Simulation summary

A complex of O incorporated on the P sublattice and a H interstitial defect (O_P–Hᵢ) in GaP (charge +2, Cs symmetry, atom: the defect's H, with 1 O as neighbours) was studied in DFT (r2SCAN), where its single-atom spring constant k_max along the stiffest direction with all other atoms clamped equals 44.7 eV/Å², its second-largest eigenvalue of the single-atom Hessian (all other atoms frozen) equals 3.48 eV/Å², its on-site force constant along the softest direction (all other atoms fixed) equals 1.15 eV/Å² and its decrease in harmonic zero-point energy on replacing hydrogen with deuterium equals 88 meV.
A complex of C incorporated on the O sublattice and Mg incorporated on the Hf sublattice (CO–MgHf) in HfO₂ (#29) (charge +1, at a 3-fold site of O, C1 symmetry, atom: the defect's C, with 2 O, 1 Mg and 1 Hf as neighbours) was studied in DFT (r2SCAN), where its single-atom spring constant k_max along the stiffest direction with all other atoms clamped equals 38.2 eV/Å², its second-largest eigenvalue of the single-atom Hessian (all other atoms frozen) equals 23.0 eV/Å² and its on-site force constant along the softest direction (all other atoms fixed) equals 9.79 eV/Å².
A complex of Al incorporated on the Zn sublattice and Cu incorporated on the Zn sublattice (AlZn–CuZn) in ZnO (charge 0, C1 symmetry, atom: the defect's Al, with 4 O as neighbours) was studied in DFT (r2SCAN) (remark: the structure may be metastable in r2SCAN), where its single-atom spring constant k_max along the stiffest direction with all other atoms clamped equals 28.7 eV/Å², its second-largest eigenvalue of the single-atom Hessian (all other atoms frozen) equals 24.0 eV/Å² and its on-site force constant along the softest direction (all other atoms fixed) equals 22.9 eV/Å².
Within DFT (r2SCAN), Mg on Ga's site in wurtzite GaN (P63mc) (charge -1, C3v symmetry, atom: the defect's Mg, with 4 N as neighbours) is found to have a single-atom spring constant k_max along the stiffest direction with all other atoms clamped of 14.4 eV/Å², a second-largest eigenvalue of the single-atom Hessian (all other atoms frozen) of 14.4 eV/Å² and an on-site force constant along the softest direction (all other atoms fixed) of 13.1 eV/Å².